Simulation summary

formula  space group  system  theory  remark  result
free-standing Hf0.5Zr0.5O2 slab (parent phase: monoclinic P21/c, orientation: (100), cation layers: 3)  -  alternating Hf and Zr planes, bare surfaces  r2SCAN on r2SCAN+rVV10 geometries  not checked against measurements; it may have no barrier to the lower form; only metastable  surface energy (mean of both faces) 2.2 J/m2; energy relative to the bulk monoclinic (P21/c) phase 1251.8 meV per cation; magnitude of the difference between its faces' vacuum levels 1.16 eV
aqueous species Ru(N2H4)(H2O)5³⁺  -  octahedral, doublet, ligand bound by 1 amine N; ligand, in any protonation state: hydrazine  ωB97M-V/SMD//B3LYP-D4 with no outer waters  -  Wiberg bond order from Ru to the ligand's amine N 0.49; lowest Wiberg bond order from Ru to water 0.28; highest Wiberg bond order from Ru to water 0.43
NH2/NH-terminated amorphous Si3N4 (4.3 NH2/nm², 4.3 NH/nm²)  -  reaction [C5H7O2]* + Hf(MeCp)2Me2 → Me* + [C5H7O2]Hf(MeCp)2Me (Hf(MeCp)2Me2 = dimethylbis(methylcyclopentadienyl)hafnium) at a full inhibitor layer of acetylacetone (enol) (bound by Hacac + NH2* → C5H7O2* + NH3; 3.4 per nm²), 1.16 nm² periodic slab, gas held at 10 Pa  transition-state theory on ωB97M-V//r2SCAN+rVV10  not checked against measurements; from a constrained structure, not a true saddle; its edge-sharing tetrahedra may be unusually reactive; one patch of a glass that a learned potential made; the final products' energy is unknown; the slab has a lower form; with estimated vibrations  log10 of the net rate per site in s⁻¹, ignoring competing reactions (150 °C) -44.6; log10 of the net rate per site in s⁻¹, ignoring competing reactions (250 °C) -36.7; log10 of the net rate per site in s⁻¹, ignoring competing reactions (350 °C) -31.3
L12 Ir3Ti  -  relaxed using the r2SCAN functional  DFT (PBEsol)  -  mean Fermi velocity 5.74 ×10⁵ m/s
wurtzite AlN  P63mc  vacancy of N next to interstitial H, charge +1, spin 1/2, about C1 symmetry, nucleus: Al with 1 H at 1.76 Å and 3 N at 1.84 to 1.88 Å, 3.37 Å from the atom with the most spin  hybrid DFT (HSE06)  this charge is never the stable one; the isotropic part lacks core polarization  isotropic ²⁷Al hyperfine coupling a 20.8 MHz; axial ²⁷Al hyperfine coupling b (A∥ = a + 2b) 2.51 MHz
cubic GaP  -  O on the P site, net spin moment: 1 μB for charge 0, 0 μB for charge -1  HISS  such values missed their lab check  vertical emission energy if radiative (electron capture at charge 0) 0.25 eV; vertical photoionization energy (electron release from charge -1) 2.07 eV; vertical emission energy if radiative (hole capture at charge -1) 0.47 eV; vertical photoionization energy (hole release from charge 0) 2.29 eV
amorphous Al2O3 with 7.2 OH per nm²  -  C atom (bonded to 3 H and C) of intact adsorbed BuNH2, coverage 0.90 per nm²  PBEsol ΔSCF on r2SCAN+rVV10 geometries  one small patch, and a learned potential made the glass; the surface is metastable, as it has a lower form  core-level C 1s binding energy (from the vacuum level of the adsorbate-free surface, calibrated to one measured line) 290.11 eV
Mo(110) with half a monolayer of O adsorbed at three-fold hollows in a (2×1) pattern  -  C atom (bonded to 3 H and Hf, and to 2 Mo of the surface) of intact adsorbed HfCp2Me2, adsorbed at a surface density of 0.89 × 10¹⁴ per cm²  r2SCAN on r2SCAN+rVV10 geometries  at best metastable, as a reacted form is lower  Bader charge of C (ground state) -0.62 e; Bader charge of C (with the core hole, counting its charge) -1.36 e; adsorbate's gain of Bader electrons with the core hole (which overstates the charge transfer) 0.60